DFT results

crystal & space group & system & method & remark & result \\
\hline
the gas-phase oxidative addition Co(CO)3 + HI → CoHI(CO)3 & - & - & ωB97X-D3(BJ) & the path may end in a higher isomer of the product & charge on the cobalt centre in the product by Hirshfeld partitioning -0.01 e \\
amorphous form of InGaZnO4 & - & Ga atom (bonded to 4 O at 1.84 to 1.87 Å) (the 3rd highest in coupling of 3 such), defect-free, quenched sample 8 & LAK on r2SCAN geometries & such values missed their lab check; a learned potential made the glass & ⁷¹Ga quadrupole coupling constant (C_Q) -9.0 MHz \\
MoNi3 & Pmmn & r2SCAN structure, axes a < c < b & LAK + Boltzmann transport with a constant mean free path & not checked against measurements & [ρ(B) − ρ(0)]/ρ(0) (orbital, B ⊥ J, mean of three axes, Bλ = 100 T nm) 0.92 %; [ρ(B) − ρ(0)]/ρ(0) (orbital, B ⊥ J, mean of three axes, Bλ = 1000 T nm) 29 %; longitudinal orbital MR (three-axis average, field × mean free path = 100 T nm) 0.40 %; longitudinal orbital MR (three-axis average, field × mean free path = 1000 T nm) 13 % \\
gas-phase reaction Ru(C2H5)Cp(CO) + Si(OOH)(OSiH3)3 → RuH(OOSi(OSiH3)3)(C2H5)Cp(CO) & - & second reactant: a molecular model of a hydroperoxide; surface modeled: silica & transition-state theory with Eckart tunneling on PW6B95-D3(BJ)//ωB97X-D3(BJ) & not checked against measurements & log₁₀[k∞(100 °C)/(cm³ molec⁻¹ s⁻¹)] -24.7; log₁₀[k∞(200 °C)/(cm³ molec⁻¹ s⁻¹)] -23.1; log₁₀[k∞(300 °C)/(cm³ molec⁻¹ s⁻¹)] -22.1; log₁₀[k∞(400 °C)/(cm³ molec⁻¹ s⁻¹)] -21.3 \\
Mn⁺ + F dissociation channel of isolated MnF⁺ & - & - & ωB97M-V//ωB97X-D3(BJ) & not checked against measurements & dissociation energy (T = 0 K) 4.04 eV \\
amorphous form of Ga2O3 & - & O atom (neighbours Ga at 1.81 Å (which has 3 O), Ga at 1.89 Å (4 O), Ga at 1.97 Å (6 O); 2.83 Å from the defect) at an O vacancy (charge 0; the missing O was bonded to 3 Ga; nearest metals Ga at 1.3 Å, Ga at 1.8 Å, Ga at 1.9 Å, Ga at 3.2 Å and Ga at 3.4 Å), 1 eV broadening, energy scale calibrated to ZnO's measured peak & r2SCAN with half a core hole & not checked against measurements; a learned potential made the glass; includes a lasting rearrangement of the glass & peak absorption cross section at the oxygen K edge (1st peak out of 4) 0.92 Mb; O K-edge absorption cross section at the 2nd of 4 peaks 1.13 Mb; σ_peak (O K-edge XAS, peak 3 of 4) 0.80 Mb; photoabsorption cross-section σ at O K-edge peak 4 of 4 0.46 Mb \\
Ba7Al4Ge9 & Fmm2 & r2SCAN structure, axes c < a < b & r2SCAN + Boltzmann transport with a constant relaxation time & this method missed its lab check on Hall coefficients for a constant mean free path; so anisotropic that a polycrystal's value can lie far from the mean & ordinary Hall coefficient for B ∥ a and ωcτ ≪ 1 at 295 K (RH < 0 for electrons) 15.0 ×10⁻¹⁰ m³/C; 295 K ordinary Hall coeff. (low field, B along b, − for electrons, + for holes) 3.23 ×10⁻¹⁰ m³/C; RH (ordinary, B → 0, B ∥ c, T = 295 K, negative if electron-like) -35.2 ×10⁻¹⁰ m³/C; direction-averaged ordinary low-field Hall coefficient RH at 295 K (negative for electrons) -5.68 ×10⁻¹⁰ m³/C \\
GeAsSe & Pnna & point defect O_i & DD-RSH-CAM & - & nearest-neighbour O–As distance, charge state 0 1.79 Å; nearest-neighbour O–Ge distance, charge state -2 1.79 Å \\
gas-phase reaction MoO2Br2 + SiH(NH2)3 → MoH(O)(OSi(NH2)3)Br2 & - & second reactant: a molecular model of a hydride on nitride; surface modeled: silicon nitride & ωB97X-D3(BJ) & the new group bends back onto the metal, which a surface may not allow & charge on the molybdenum centre in the product by Hirshfeld partitioning 0.75 e; charge on the silicon centre in the product by Hirshfeld partitioning 0.49 e \\
amorphous In-Ga mixed oxide with a molar In-to-Ga ratio of 1:1 & - & Ga atom (bonded to 4 O; 4.00 Å from the defect) at an O vacancy holding one H (charge -1; as H on metal; the missing O was bonded to 1 In and 2 Ga; nearest metals Ga at 1.9 Å, Ga at 2.0 Å, In at 2.2 Å, In at 3.1 Å and Ga at 3.2 Å) & HSE06 on r2SCAN geometries & such values missed their lab check; a learned potential made the glass; it may ionize in a larger cell; metals trap two of the electrons, and in HSE06 such forms are almost never as stable as charge +1 & ⁷¹Ga quadrupole coupling constant (C_Q) 29.7 MHz \\
amorphous In-Zn mixed oxide with a molar In-to-Zn ratio of 1:1 & - & In atom (neighbours O at 2.08, 2.12, 2.15, 2.20 and 2.23 Å; H at 2.22 Å; nearest metal Zn at 2.93 Å; 2.22 Å from the defect) at interstitial H (charge 0; as H on metal; nearest metals Zn at 1.7 Å, In at 2.2 Å, Zn at 2.3 Å, In at 2.6 Å and Zn at 2.9 Å) & r²SCAN & a learned potential made the glass; the structure isn't a minimum in HSE06; this form is never the stable one in HSE06 & site-projected s spin magnetisation (PAW sphere) -0.006 electrons; np↑ − np↓ within the atomic PAW sphere -0.001 electrons; spin-up minus spin-down d occupation in the atom's PAW sphere 0.009 electrons \\
the gas-phase dissociation HfI(NMe2)⁻ → HfI + NMe2⁻ & - & - & ωB97M-V//ωB97X-D3(BJ) & not checked against measurements & dissociation energy (T = 0 K) 4.41 eV \\
wurtzite GaN & - & Fe_Ga–Va_Ga pair, charge -2, spin 3, about C1 symmetry, nucleus: Ga with 4 N at 1.92 to 1.96 Å, 4.5 Å from the atom with the most spin & r2SCAN on HSE06 geometries & the isotropic part lacks core polarization; in a test radical the isotropic part was over 25% off the all-electron value & isotropic hf interaction constant a of ⁶⁹Ga -17.1 MHz; ⁶⁹Ga anisotropic hyperfine parameter b (A∥ = a + 2b) -0.15 MHz \\
surface reaction BO(ads) → B(ads) + O(ads) on Al/Sc-terminated Al3Sc(111) & - & - & harmonic transition-state theory on RPBE//rev-vdW-DF2 & the saddle has no imaginary mode on a rigid slab; the surface itself rearranges & log10 of the forward rate constant in s⁻¹ at 200 °C 4.6; log10 of the forward rate constant in s⁻¹ at 300 °C 6.0; log10 of the forward rate constant in s⁻¹ at 400 °C 7.0 \\
gas-phase ligand-exchange reaction WF6 + AlH(CH3)2 → WHF5 + Al(CH3)2F & - & - & PW6B95-D3(BJ)//ωB97X-D3(BJ) & not checked against measurements & H(products) − H(reactants) at 298 K -25.3 kJ mol⁻¹ \\
a-InGaZnO (In:Ga:Zn = 10:1:1) & - & In atom (bonded to 5 O; to 6 O without the defect; 2.33 Å from the defect) at an O vacancy holding one H (charge +1; as H on metal; the missing O was bonded to 4 In; nearest metals In at 2.1 Å, In at 2.2 Å, In at 2.3 Å, In at 2.6 Å and In at 3.5 Å) & HSE06 on r2SCAN geometries & such values missed their lab check, which had only other elements; a learned potential made the glass & quadrupole coupling constant C_Q of ¹¹⁵In -202 MHz \\